r2SCAN run on monoclinic FO4OsRb (space group C2/m, #12) finished: electron effective mass m_n* (density of states) = 20 m_0, effective density of states for electrons at T = 300 K = 2.2e+21 cm⁻³, CB1–CB2 separation = 0.00 eV, effective hole mass for density of states calculations = 28 m_0, VB effective density of states at 300 K = 3.7e+21 cm⁻³, energy spacing of the two uppermost valence bands = 0.01 eV
r2SCAN run on cubic O6ScSr2V (space group Fm-3m, #225) finished: electron effective mass m_n* (density of states) = 4.0 m_0, effective density of states for electrons at T = 300 K = 2e+20 cm⁻³, CB1–CB2 separation = 0.00 eV, hole effective mass m_h* = 2.0 m_0, effective hole mass for density of states calculations = 5.5 m_0, VB effective density of states at 300 K = 3.2e+20 cm⁻³
r2SCAN run on monoclinic lanthanum pyrosilicate (La2Si2O7) (space group C2/m, #12) finished: electron effective mass m_n* (density of states) = 0.72 m_0, effective density of states for electrons at T = 300 K = 1.5e+19 cm⁻³, CB1–CB2 separation = 0.32 eV, hole effective mass m_h* = 2.7 m_0, effective hole mass for density of states calculations = 3.7 m_0, VB effective density of states at 300 K = 1.8e+20 cm⁻³
r2SCAN+rVV10 run on Sr3BiAs (space group Pmmn) finished: electron effective mass m_n* (density of states) = 0.56 m_0, effective density of states for electrons at T = 300 K = 1.1e+19 cm⁻³, CB1–CB2 separation = 0.06 eV, hole effective mass m_h* = 0.83 m_0, effective hole mass for density of states calculations = 1.3 m_0, VB effective density of states at 300 K = 3.6e+19 cm⁻³
r2SCAN+rVV10 run on TlH3Cl6 (space group R3m) finished: electron effective mass m_n* (density of states) = 7.2 m_0, effective density of states for electrons at T = 300 K = 4.9e+20 cm⁻³, hole effective mass m_h* = 5.1 m_0, effective hole mass for density of states calculations = 8.3 m_0, VB effective density of states at 300 K = 6e+20 cm⁻³, energy spacing of the two uppermost valence bands = 0.00 eV
r2SCAN+rVV10 run on triclinic C16H14N2O (space group P-1, #2) finished: electron effective mass m_n* (density of states) = 6.7 m_0, effective density of states for electrons at T = 300 K = 4.4e+20 cm⁻³, CB1–CB2 separation = 0.00 eV, hole effective mass m_h* = 15 m_0, effective hole mass for density of states calculations = 12 m_0, VB effective density of states at 300 K = 1.1e+21 cm⁻³
r2SCAN run on triclinic silver(I) disulfate (Ag2S2O7) (space group P-1, #2) finished: electron effective mass m_n* (density of states) = 0.50 m_0, effective density of states for electrons at T = 300 K = 9e+18 cm⁻³, CB1–CB2 separation = 2.06 eV, hole effective mass m_h* = 3.0 m_0, effective hole mass for density of states calculations = 3.6 m_0, VB effective density of states at 300 K = 1.7e+20 cm⁻³
r2SCAN+U run on stibivanite (O5Sb2V) (space group C2/c, #15) finished: electron effective mass m_n* (density of states) = 3.6 m_0, effective density of states for electrons at T = 300 K = 1.7e+20 cm⁻³, energy difference from the first conduction band to the next with the same spin = 0.00 eV, hole effective mass m_h* = 11 m_0, effective hole mass for density of states calculations = 11 m_0, VB effective density of states at 300 K = 9.7e+20 cm⁻³
r2SCAN+rVV10 run on rhombohedral Cl6GaTl2Y (space group R-3, #148) finished: electron effective mass m_n* (density of states) = 0.80 m_0, effective density of states for electrons at T = 300 K = 1.8e+19 cm⁻³, CB1–CB2 separation = 1.05 eV, hole effective mass m_h* = 1.7 m_0, effective hole mass for density of states calculations = 3.9 m_0, VB effective density of states at 300 K = 1.9e+20 cm⁻³
r2SCAN+rVV10 run on triclinic C15H19ClO3 (space group P-1, #2) finished: electron effective mass m_n* (density of states) = 9.3 m_0, effective density of states for electrons at T = 300 K = 7.1e+20 cm⁻³, CB1–CB2 separation = 0.04 eV, effective hole mass for density of states calculations = 15 m_0, VB effective density of states at 300 K = 1.4e+21 cm⁻³, energy spacing of the two uppermost valence bands = 0.03 eV
r2SCAN run on monoclinic CrMnS3Tl (space group P21/m, #11) finished: electron effective mass m_n* (density of states) = 2.3 m_0, effective density of states for electrons at T = 300 K = 8.6e+19 cm⁻³, energy difference from the first conduction band to the next with the same spin = 0.00 eV, hole effective mass m_h* = 1.4 m_0, effective hole mass for density of states calculations = 3.6 m_0, VB effective density of states at 300 K = 1.7e+20 cm⁻³
r2SCAN run on trigonal AgF6LiPt (space group P-31c, #163) finished: electron effective mass m_n* (density of states) = 13 m_0, effective density of states for electrons at T = 300 K = 1.1e+21 cm⁻³, CB1–CB2 separation = 0.00 eV, hole effective mass m_h* = 4.5 m_0, effective hole mass for density of states calculations = 10 m_0, VB effective density of states at 300 K = 8.4e+20 cm⁻³
r2SCAN+rVV10 run on rhombohedral Ag3Cs2RbSb2 (space group R-3m, #166) finished: electron effective mass m_n* (density of states) = 0.52 m_0, effective density of states for electrons at T = 300 K = 9.4e+18 cm⁻³, CB1–CB2 separation = 0.35 eV, hole effective mass m_h* = 0.97 m_0, effective hole mass for density of states calculations = 3.6 m_0, VB effective density of states at 300 K = 1.7e+20 cm⁻³
r2SCAN run on monoclinic F4Fr2O2Ru (space group C2/m, #12) finished: electron effective mass m_n* (density of states) = 11 m_0, effective density of states for electrons at T = 300 K = 9.2e+20 cm⁻³, CB1–CB2 separation = 0.03 eV, hole effective mass m_h* = 32 m_0, effective hole mass for density of states calculations = 30 m_0, VB effective density of states at 300 K = 4.2e+21 cm⁻³
r2SCAN run on tetragonal Ca2CuF6 (space group P42/mnm, #136) finished: electron effective mass m_n* (density of states) = 9.5 m_0, effective density of states for electrons at T = 300 K = 7.4e+20 cm⁻³, energy difference from the first conduction band to the next with the same spin = 0.00 eV, energy separation to the opposite-spin conduction band minimum = 3.46 eV, hole effective mass m_h* = 39 m_0, effective hole mass for density of states calculations = 26 m_0
r2SCAN run on orthorhombic LiNpO3Rb (space group Cmcm, #63) finished: electron effective mass m_n* (density of states) = 4.5 m_0, effective density of states for electrons at T = 300 K = 2.4e+20 cm⁻³, energy difference from the first conduction band to the next with the same spin = 0.05 eV, energy separation to the opposite-spin conduction band minimum = 0.87 eV, hole effective mass m_h* = 13 m_0, effective hole mass for density of states calculations = 12 m_0
r2SCAN run on rhombohedral cadmium sulphite (CdSO3) (space group R-3, #148) finished: electron effective mass m_n* (density of states) = 0.67 m_0, effective density of states for electrons at T = 300 K = 1.4e+19 cm⁻³, CB1–CB2 separation = 0.79 eV, hole effective mass m_h* = 7.8 m_0, effective hole mass for density of states calculations = 12 m_0, VB effective density of states at 300 K = 1.1e+21 cm⁻³
r2SCAN+U run on triclinic Fe2NbO24P6Ti3 (space group P1, #1) finished: electron effective mass m_n* (density of states) = 18 m_0, effective density of states for electrons at T = 300 K = 2e+21 cm⁻³, energy difference from the first conduction band to the next with the same spin = 0.27 eV, effective hole mass for density of states calculations = 11 m_0, VB effective density of states at 300 K = 9.7e+20 cm⁻³, energy offset ΔE to the next same-spin valence band = 0.15 eV
r2SCAN+rVV10 run on triclinic C6F5OTl (space group P-1, #2) finished: electron effective mass m_n* (density of states) = 0.71 m_0, effective density of states for electrons at T = 300 K = 1.5e+19 cm⁻³, CB1–CB2 separation = 0.47 eV, hole effective mass m_h* = 6.8 m_0, effective hole mass for density of states calculations = 4.9 m_0, VB effective density of states at 300 K = 2.7e+20 cm⁻³
r2SCAN run on double perovskite Ba2O6RuTm finished: electron effective mass m_n* (density of states) = 1.5 m_0, effective density of states for electrons at T = 300 K = 4.6e+19 cm⁻³, energy difference from the first conduction band to the next with the same spin = 0.52 eV, hole effective mass m_h* = 2.6 m_0, effective hole mass for density of states calculations = 3.3 m_0, VB effective density of states at 300 K = 1.5e+20 cm⁻³
r2SCAN run on orthorhombic BaCeNiS3 (space group Cmcm, #63) finished: electron effective mass m_n* (density of states) = 15 m_0, effective density of states for electrons at T = 300 K = 1.5e+21 cm⁻³, energy difference from the first conduction band to the next with the same spin = 0.00 eV, energy separation to the opposite-spin conduction band minimum = 0.49 eV, hole effective mass m_h* = 2.7 m_0, effective hole mass for density of states calculations = 1.6 m_0
r2SCAN+rVV10 run on monoclinic C16H16N2 (space group P21/c, #14) finished: electron effective mass m_n* (density of states) = 5.5 m_0, effective density of states for electrons at T = 300 K = 3.2e+20 cm⁻³, CB1–CB2 separation = 0.00 eV, hole effective mass m_h* = 3.1 m_0, effective hole mass for density of states calculations = 5.8 m_0, VB effective density of states at 300 K = 3.5e+20 cm⁻³
r2SCAN+rVV10 run on rhombohedral Ac3Cs4PmS8 (space group R-3m, #166) finished: electron effective mass m_n* (density of states) = 0.83 m_0, effective density of states for electrons at T = 300 K = 1.9e+19 cm⁻³, CB1–CB2 separation = 0.02 eV, hole effective mass m_h* = 1.9 m_0, effective hole mass for density of states calculations = 5.9 m_0, VB effective density of states at 300 K = 3.6e+20 cm⁻³
r2SCAN run on LaNbO4 (space group I41/amd) finished: electron effective mass m_n* (density of states) = 1.2 m_0, effective density of states for electrons at T = 300 K = 3.2e+19 cm⁻³, CB1–CB2 separation = 0.24 eV, hole effective mass m_h* = 2.1 m_0, effective hole mass for density of states calculations = 7.7 m_0, VB effective density of states at 300 K = 5.4e+20 cm⁻³
r2SCAN+rVV10 run on monoclinic C6H4BCl3N2Se (space group C2/m, #12) finished: electron effective mass m_n* (density of states) = 5.3 m_0, effective density of states for electrons at T = 300 K = 3e+20 cm⁻³, CB1–CB2 separation = 0.25 eV, hole effective mass m_h* = 3.0 m_0, effective hole mass for density of states calculations = 4.3 m_0, VB effective density of states at 300 K = 2.3e+20 cm⁻³
r2SCAN+rVV10 run on cubic Cl6Cs2KZr (space group Fm-3m, #225) finished: electron effective mass m_n* (density of states) = 2.4 m_0, effective density of states for electrons at T = 300 K = 9.5e+19 cm⁻³, energy difference from the first conduction band to the next with the same spin = 0.00 eV, energy separation to the opposite-spin conduction band minimum = 0.37 eV, hole effective mass m_h* = 9.8 m_0, effective hole mass for density of states calculations = 10 m_0
r2SCAN+rVV10 run on monoclinic C5H12ClNO2 (space group P21, #4) finished: electron effective mass m_n* (density of states) = 10 m_0, effective density of states for electrons at T = 300 K = 8.4e+20 cm⁻³, CB1–CB2 separation = 0.00 eV, hole effective mass m_h* = 8.9 m_0, effective hole mass for density of states calculations = 14 m_0, VB effective density of states at 300 K = 1.3e+21 cm⁻³
r2SCAN run on Li2ZnSiSe4 (space group Pc) finished: electron effective mass m_n* (density of states) = 2.6 m_0, effective density of states for electrons at T = 300 K = 1.1e+20 cm⁻³, CB1–CB2 separation = 0.00 eV, hole effective mass m_h* = 1.2 m_0, effective hole mass for density of states calculations = 1.7 m_0, VB effective density of states at 300 K = 5.8e+19 cm⁻³
r2SCAN+rVV10 run on monoclinic C15H12S8 (space group P21/c, #14) finished: electron effective mass m_n* (density of states) = 15 m_0, effective density of states for electrons at T = 300 K = 1.5e+21 cm⁻³, CB1–CB2 separation = 0.00 eV, hole effective mass m_h* = 2.4 m_0, effective hole mass for density of states calculations = 3.7 m_0, VB effective density of states at 300 K = 1.8e+20 cm⁻³
r2SCAN run on Li2SrZrO4 (space group I-42m) finished: electron effective mass m_n* (density of states) = 0.72 m_0, effective density of states for electrons at T = 300 K = 1.5e+19 cm⁻³, CB1–CB2 separation = 0.89 eV, hole effective mass m_h* = 4.4 m_0, effective hole mass for density of states calculations = 8.4 m_0, VB effective density of states at 300 K = 6.1e+20 cm⁻³
r2SCAN+rVV10 run on monoclinic KLiPaS3 (space group P21/m, #11) finished: electron effective mass m_n* (density of states) = 7.5 m_0, effective density of states for electrons at T = 300 K = 5.2e+20 cm⁻³, energy difference from the first conduction band to the next with the same spin = 0.05 eV, effective hole mass for density of states calculations = 20 m_0, VB effective density of states at 300 K = 2.3e+21 cm⁻³, energy offset ΔE to the next same-spin valence band = 0.08 eV
r2SCAN+rVV10 run on tetragonal dipotassium tetrasulfide (KS2) (space group I-42d, #122) finished: electron effective mass m_n* (density of states) = 6.8 m_0, effective density of states for electrons at T = 300 K = 4.5e+20 cm⁻³, CB1–CB2 separation = 0.17 eV, hole effective mass m_h* = 7.5 m_0, effective hole mass for density of states calculations = 13 m_0, VB effective density of states at 300 K = 1.1e+21 cm⁻³